CHGNet 0.3.0 (machine-learned potential) run on tetragonal molybdenum(IV) oxide, +3.6% [001] uniaxial strain finished: total energy per atom referenced to zero strain = 7.173 meV atom⁻¹, uniaxial normal stress (compression negative) = 4.740 GPa
PBE run on BaSrHf2O6 (I-42m), +2% biaxial strain in the (110) plane, other dimensions held finished: total energy per atom referenced to zero strain = 12.82 meV atom⁻¹, mean in-plane stress (negative in compression) = 6.957 GPa
MACE-MPA-0 (machine-learned potential) run on TaInSe2 (P-6m2), +3% shear strain between [0001] and [1-100] finished: total energy per atom referenced to zero strain = 0.685 meV atom⁻¹, shear stress τ = 0.298 GPa
PBE run on Ga8As5Sb3 (Cm, #8), +1% [001] uniaxial strain finished: total energy per atom referenced to zero strain = 0.667 meV atom⁻¹, uniaxial normal stress (compression negative) = 0.877 GPa
GFN1-xTB (tight binding) run on indium aluminum gallium phosphide (In3AlGa2P6) (P31m, #157), (0001) biaxial strain, ε = -1% finished: total energy per atom referenced to zero strain = 2.196 meV atom⁻¹, mean in-plane stress (negative in compression) = -1.476 GPa
PET-MAD-S 1.6 (machine-learned potential) run on β-gallium sesquiselenide (Cc, #9), (001) plane strained biaxially by -2.25%, remaining dimensions unchanged finished: total energy per atom referenced to zero strain = 7.341 meV atom⁻¹, mean in-plane stress (negative in compression) = -2.242 GPa
PBEsol run on beta-MoSi2 (P6222), +3.6% biaxial strain in the (0001) plane, other dimensions held finished: total energy per atom referenced to zero strain = 48.40 meV atom⁻¹, mean in-plane stress (negative in compression) = 14.89 GPa
PET-OMat-S (machine-learned potential) run on bismuth sulphide, two-dimensional structure, in-plane εxx = εyy = +1% finished: total energy per atom referenced to zero strain = 1.081 meV atom⁻¹, average in-plane stress (tensile positive) = 0.449 N/m
PET-MAD-S 1.6 (machine-learned potential) run on Mo4Cr4CN7 (P3m1, #156), (0001) biaxial strain, ε = +2.4% finished: total energy per atom referenced to zero strain = 21.62 meV atom⁻¹, mean in-plane stress (negative in compression) = 14.88 GPa
PBEsol run on indium gallium aluminum oxide (InGa2AlO6) (Cm, #8), (010) biaxial strain, ε = -1.5% finished: total energy per atom referenced to zero strain = 5.471 meV atom⁻¹, mean in-plane stress (negative in compression) = -4.960 GPa
MACE-MPA-0 (machine-learned potential) run on niobium aluminum nitride (NbAlN2) (P-3m1, #164), (0001) biaxial strain, ε = -2.4% finished: total energy per atom referenced to zero strain = 24.31 meV atom⁻¹, mean in-plane stress (negative in compression) = -17.36 GPa
rigid-ion Morse (force field) run on magnesium zinc oxide (MgZn2O3) (P3m1, #156), (0001) biaxial strain, ε = +0.75% finished: total energy per atom referenced to zero strain = 0.636 meV atom⁻¹, mean in-plane stress (negative in compression) = 1.138 GPa